1. monoclinic TaMoGe₂Si₂ (space group C2/m, no. 12): PBEsol ΔEf -0.38 eV atom⁻¹
2. hexagonal HfZr₃ (space group P6₃/mmc, no. 194): PBE (remark: doubtful: it includes the strain energy of another functional's geometry) ΔEf 0.01 eV atom⁻¹
3. In3Al2P4Sb (space group Cm): PBE (remark: doubtful: it includes the strain energy of another functional's geometry) ΔEf -0.31 eV atom⁻¹
4. hexagonal HfMoN₂ (space group P6̄m2, no. 187): r²SCAN (remark: doubtful: it includes the strain energy of another functional's geometry) ΔEf -1.01 eV atom⁻¹